{"compound": "cesium rubidium calcium arsenide CsRbCa₂As₂", "space_group": "P4mm", "method": "GGA-PBEsol", "static relative permittivity": 13}
{"compound": "Fr2ZnTe2", "space_group": "Ibam", "method": "r²SCAN", "static relative permittivity": 8}